First-principles data

r2SCAN gives an O vacancy near the SiO₂/Si₀.₅Ge₀.₅(001) interface, Si₀.₅Ge₀.₅ coherently strained to Si (0.9 Å into the Si0.5Ge0.5 from interface 1, total charge 0, reaction: among the atoms of Si-Si + NH3, a step that breaks N-H and forms Si-H) (remark: one path at one site in one model; not checked against measurements) a formation energy of the initial state from the neutral site and gas-phase NH₃ of -0.32 eV and a formation energy of the final state from the neutral site and gas-phase NH₃ of -0.76 eV.
RPBE predicts that a regular Si-Si bond near the interface of SiO2 on Si(001) (model 3) (1.6 Å into the Si from interface 1, total charge 0, reaction: Si-Si + NH3 → Si-NH2 + H-Si) (remark: one path at one site in one model; not checked against measurements) has a formation energy of the initial state from the neutral site and gas-phase NH₃ of 0.68 eV and a formation energy of the final state from the neutral site and gas-phase NH₃ of 1.92 eV.
RPBE gives a vacant O site near the interface of SiO₂ on 4H-SiC (0001) and (000-1) (3.5 Å into the amorphous SiO2 from interface 1, the Si face, (0001), of 4H-SiC against SiO2, total charge 0, reaction: Si-Si + NH3 → Si-NH2 + H-Si) (remark: one path at one site in one model; the bonds that change differ from those named; not checked against measurements) a formation energy of the initial state from the neutral site and gas-phase NH₃ of 0.18 eV and a formation energy of the final state from the neutral site and gas-phase NH₃ of 0.28 eV.